{"formula": "4H-SiC", "sg": "P63mc", "case": "interstitial C, 4H polytype, charge -1, spin 1/2, about Cs symmetry", "xc": "HSE06 hybrid DFT", "integrated spin density summed over all C sites [electrons]": 0.85, "integrated spin density summed over all Si sites [electrons]": 0.15}
{"formula": "monoclinic zirconia", "case": "C_O–Va_O, q = -1, S = 1/2, 4-fold and 3-fold coordinated O sites with mean Zr–O distances of 2.21 and 2.09 Å, approximate C1 symmetry", "xc": "DD-PBE0 on HSE06 geometries", "integrated spin density summed over all C sites [electrons]": 0.05, "integrated spin density summed over all O sites [electrons]": 0.26, "integrated spin density summed over all Zr sites [electrons]": 0.70}
{"formula": "beta-silicon nitride", "sg": "P6_3/m", "case": "C_Si–Va_Si, spin-1 center in the 0 charge state, symmetry close to C1", "xc": "DD-PBE0 on HSE06 geometries", "remark": "the ground state is unsure", "integrated spin density summed over all C sites [electrons]": 0.00, "integrated spin density summed over all N sites [electrons]": 1.96, "integrated spin density summed over all Si sites [electrons]": 0.04}
{"formula": "Si (silicon)", "case": "C_Si–Co_i, spin-1/2 center with charge 0 and roughly C_2v symmetry", "xc": "HSE06 hybrid DFT", "integrated spin density summed over all C sites [electrons]": -0.03, "integrated spin density summed over all Co sites [electrons]": 1.14, "integrated spin density summed over all Si sites [electrons]": -0.11}
{"formula": "sinoite (disilicon dinitride oxide)", "case": "C_N–H_i, spin-1/2 center with charge -1 and roughly C1 symmetry", "xc": "PBEsol on HSE06 geometries", "remark": "this charge is never the stable one", "integrated spin density summed over all C sites [electrons]": 0.32, "integrated spin density summed over all H sites [electrons]": 0.35, "integrated spin density summed over all N sites [electrons]": 0.10, "integrated spin density summed over all O sites [electrons]": 0.09, "integrated spin density summed over all Si sites [electrons]": 0.14}
{"formula": "C", "sg": "Fd-3m", "case": "Cl on C's site, charge 0, spin 3/2, about C2v symmetry", "xc": "PBEsol on HSE06 geometries", "remark": "the ground state is unsure", "integrated spin density summed over all C sites [electrons]": 2.43, "integrated spin density summed over all Cl sites [electrons]": 0.57}
{"formula": "zinc blende Si0.5Ge0.5", "case": "C_Si–Va_Si, ordered alloy, charge state -1, S = 1/2, approximately Cs symmetry", "xc": "DD-PBE0 on HSE06 geometries", "remark": "the ground state is unsure; may be spin-contaminated", "integrated spin density summed over all C sites [electrons]": -0.01, "integrated spin density summed over all Ge sites [electrons]": 0.63, "integrated spin density summed over all Si sites [electrons]": 0.38}
{"formula": "α-quartz silica", "sg": "P3_221", "case": "C_O–C_Si, spin-1/2 center with charge +1 and roughly C1 symmetry", "xc": "HSE06 hybrid DFT", "integrated spin density summed over all C sites [electrons]": 0.68, "integrated spin density summed over all O sites [electrons]": 0.30, "integrated spin density summed over all Si sites [electrons]": 0.02}
{"formula": "ZnO (zinc oxide)", "case": "C_O, spin-1/2 center with charge -1 and roughly C1 symmetry", "xc": "PBEsol on HSE06 geometries", "integrated spin density summed over all C sites [electrons]": 0.53, "integrated spin density summed over all O sites [electrons]": 0.22, "integrated spin density summed over all Zn sites [electrons]": 0.25}
{"formula": "hexagonal lanthanum oxide", "case": "C_O, defect charge -1, electron spin 1/2, 6-coordinate O site, d_avg(O–La) = 2.73 Å, symmetry close to -3m (D3d)", "xc": "r²SCAN on HSE06 geometries", "integrated spin density summed over all C sites [electrons]": 0.79, "integrated spin density summed over all La sites [electrons]": 0.13, "integrated spin density summed over all O sites [electrons]": 0.08}
{"formula": "ordered Hf0.5Zr0.5O2", "sg": "Pc", "case": "C_O, polar orthorhombic phase, alternating Hf/Zr (001) layers, charge state +3, S = 1/2, O site coordinated by 2 Hf and 2 Zr (average distance 2.19 Å), approximately C1 symmetry", "xc": "r²SCAN on HSE06 geometries", "integrated spin density summed over all C sites [electrons]": 0.56, "integrated spin density summed over all Hf sites [electrons]": 0.09, "integrated spin density summed over all O sites [electrons]": 0.26, "integrated spin density summed over all Zr sites [electrons]": 0.09}
{"formula": "β-gallium oxide", "case": "C_O, S = 1/2 center of charge +3 and roughly C1 symmetry, on the O site coordinated by 3 Ga at 1.91 Å on average", "xc": "PBEsol on HSE06 geometries", "remark": "this charge is never the stable one", "integrated spin density summed over all C sites [electrons]": 0.57, "integrated spin density summed over all Ga sites [electrons]": 0.13, "integrated spin density summed over all O sites [electrons]": 0.30}
{"formula": "m-hafnium oxide", "case": "C_O–H_i, S = 1/2 center of charge 0 and roughly C1 symmetry, on the O site coordinated by 3 Hf at 2.08 Å on average", "xc": "HSE06 hybrid DFT", "remark": "this charge is never the stable one", "integrated spin density summed over all C sites [electrons]": 0.69, "integrated spin density summed over all H sites [electrons]": 0.06, "integrated spin density summed over all Hf sites [electrons]": 0.08, "integrated spin density summed over all O sites [electrons]": 0.17}